First-principles data

* monoclinic HfO2, ruthenium-for-hafnium substitution (RuHf), charge 0, spin 1, about C1 symmetry, nucleus: O with 1 Ru at 1.92 Å and 2 Hf at 2.07 to 2.16 Å, 1.92 Å from the atom with the most spin: HSE06 hybrid DFT principal ¹⁷O hyperfine value (smallest in size) -1.83 MHz, principal ¹⁷O hyperfine value (middle in size) 6.80 MHz, principal ¹⁷O hyperfine value (largest in size) -16.5 MHz, core-polarization part of the isotropic ¹⁷O hyperfine coupling 6.07 MHz
* α-quartz SiO2, silicon vacancy next to a carbon-for-silicon substitution (VSi–CSi), charge -3, spin 1/2, about C1 symmetry, nucleus: O with 2 Si at 1.59 to 1.64 Å, 4.84 Å from the atom with the most spin: HSE06 hybrid DFT (remark: HSE06, which gave the structure, may spread the hole too far) principal ¹⁷O hyperfine value (smallest in size) -11.8 MHz, principal ¹⁷O hyperfine value (middle in size) -11.9 MHz, principal ¹⁷O hyperfine value (largest in size) -19.4 MHz, core-polarization part of the isotropic ¹⁷O hyperfine coupling 1.68 MHz
* α-Al2O3 [R-3c, No. 167], aluminum vacancy next to a fluorine-for-oxygen substitution (VAl–FO), charge -1, spin 1/2, about C1 symmetry, nucleus: O with 3 Al at 1.76 to 1.84 Å, 3.13 Å from the atom with the most spin: HSE06 hybrid DFT principal ¹⁷O hyperfine value (smallest in size) -0.57 MHz, principal ¹⁷O hyperfine value (middle in size) -0.63 MHz, principal ¹⁷O hyperfine value (largest in size) -12.0 MHz, core-polarization part of the isotropic ¹⁷O hyperfine coupling 2.95 MHz